RPBE run on P transport along the Σ5 (001) twist grain boundary in fcc Rh (remark: the same calculation in r2SCAN missed its lab check) finished: migration barrier of the pair of substitutional P and a vacancy on Rh sites (along [310]) = 0.79 eV, migration barrier of the pair of substitutional P and a vacancy on Rh sites (along [-130]) = 0.78 eV, migration barrier of the P interstitial or interstitialcy (along [310]) = 1.04 eV